Calculated properties

According to r2SCAN+rVV10, K2Li2ThSe4 (C2/m) has a nearest neighbours (Li–Se) of 2.56 Å, a nearest neighbours (Th–Se) of 2.90 Å and a nearest neighbours (K–Se) of 3.37 Å. At the r2SCAN+rVV10 level, C5H9CuNO5 (P-1) shows a nearest neighbours (H–C) of 1.09 Å, a nearest neighbours (C–O) of 1.25 Å, a nearest neighbours (N–C) of 1.33 Å and a nearest neighbours (Cu–O) of 1.97 Å. At the r2SCAN meta-GGA level, La2Zn7Al (P-4m2) shows a nearest neighbours (Zn–Zn) of 2.49 Å, a nearest neighbours (Zn–Al) of 2.57 Å and a nearest neighbours (La–Zn) of 3.29 Å. At the r2SCAN+rVV10 level, CrP2S6 (R3) shows a nearest neighbours (P–S) of 2.03 Å and a nearest neighbours (Cr–S) of 2.41 Å. According to r2SCAN meta-GGA, NaBeAsO4 (I-4) has a nearest neighbours (Be–O) of 1.63 Å, a nearest neighbours (As–O) of 1.69 Å and a nearest neighbours (Na–O) of 2.33 Å. According to r2SCAN meta-GGA, Sr3Ni2Sn3 (C2/m) has a nearest neighbours (Ni–Sn) of 2.51 Å, a nearest neighbours (Sr–Ni) of 2.89 Å and a nearest neighbours (Sr–Sn) of 3.47 Å. At the r2SCAN meta-GGA level, Mn2Pd9Sb (P4/mmm) shows a nearest neighbours (Mn–Pd) of 2.74 Å, a nearest neighbours (Pd–Pd) of 2.76 Å and a nearest neighbours (Pd–Sb) of 2.80 Å. At the r2SCAN+U+rVV10 level, InGa2TiBr6 (P-1) shows a nearest neighbours (Ti–Br) of 2.57 Å, a nearest neighbours (Ga–Br) of 2.66 Å and a nearest neighbours (In–Ga) of 3.14 Å. At the r2SCAN meta-GGA level, ScFeCoP2 (I-4m2) shows a nearest neighbours (Co–P) of 2.18 Å, a nearest neighbours (Fe–P) of 2.18 Å and a nearest neighbours (Sc–P) of 2.84 Å. According to r2SCAN+rVV10, Rb2TbSbTe4 (P2/m) has a nearest neighbours (Sb–Te) of 3.09 Å, a nearest neighbours (Tb–Te) of 3.10 Å and a nearest neighbours (Rb–Te) of 3.62 Å. According to r2SCAN+rVV10, Cs2USe2Br2 (I4/mmm) has a nearest neighbours (U–Se) of 2.76 Å, a nearest neighbours (U–Br) of 2.92 Å and a nearest neighbours (Cs–Br) of 3.61 Å. According to r2SCAN+rVV10, La3IrSe2 (Fddd) has a nearest neighbours (La–Ir) of 2.81 Å and a nearest neighbours (La–Se) of 3.08 Å. At the r2SCAN meta-GGA level, K2Zn2MnS4 (C2/m) shows a nearest neighbours (Zn–S) of 2.28 Å, a nearest neighbours (Mn–S) of 2.57 Å and a nearest neighbours (K–S) of 3.26 Å. At the r2SCAN meta-GGA level, YbGa5 (I4/mmm) shows a nearest neighbours (Ga–Ga) of 2.41 Å and a nearest neighbours (Yb–Ga) of 3.23 Å. At the r2SCAN meta-GGA level, MgTiIn (Pmmn) shows a nearest neighbours (Ti–Ti) of 2.87 Å, a nearest neighbours (Ti–In) of 2.97 Å and a nearest neighbours (Mg–In) of 3.01 Å. According to r2SCAN meta-GGA, CaLaMg2Sn2 (P-3m1) has a nearest neighbours (Mg–Sn) of 2.87 Å, a nearest neighbours (Ca–Mg) of 3.28 Å and a nearest neighbours (La–Sn) of 3.48 Å. According to r2SCAN meta-GGA, Pd8Al2Se (P4/mmm) has a nearest neighbours (Pd–Se) of 2.56 Å, a nearest neighbours (Pd–Al) of 2.71 Å and a nearest neighbours (Pd–Pd) of 2.72 Å. According to r2SCAN meta-GGA, HfZr5Zn4 (P4/mmm) has a nearest neighbours (Zr–Zn) of 2.87 Å and a nearest neighbours (Hf–Zr) of 3.14 Å. At the r2SCAN meta-GGA level, NaAgMoO4 (Pnma) shows a nearest neighbours (Mo–O) of 1.77 Å, a nearest neighbours (Ag–O) of 2.28 Å and a nearest neighbours (Na–O) of 2.31 Å. According to r2SCAN meta-GGA, Y4InSnN2 (P-6m2) has a nearest neighbours (Y–N) of 2.43 Å, a nearest neighbours (Y–Sn) of 3.24 Å and a nearest neighbours (Y–In) of 3.30 Å. At the r2SCAN meta-GGA level, Zn9In3Ga2 (Immm) shows a nearest neighbours (Zn–Zn) of 2.55 Å, a nearest neighbours (Zn–Ga) of 2.63 Å and a nearest neighbours (Zn–In) of 2.97 Å. According to r2SCAN meta-GGA, La2Ru3Al (P6_3/mmc) has a nearest neighbours (Ru–Al) of 2.70 Å and a nearest neighbours (La–La) of 3.11 Å. According to r2SCAN meta-GGA, Zr5PtGa2 (I4/mcm) has a nearest neighbours (Ga–Ga) of 2.57 Å, a nearest neighbours (Zr–Ga) of 2.78 Å and a nearest neighbours (Zr–Pt) of 2.92 Å. At the r2SCAN meta-GGA level, ScRuAl5 (P4/mmm) shows a nearest neighbours (Ru–Al) of 2.49 Å, a nearest neighbours (Al–Al) of 2.69 Å and a nearest neighbours (Sc–Al) of 2.91 Å.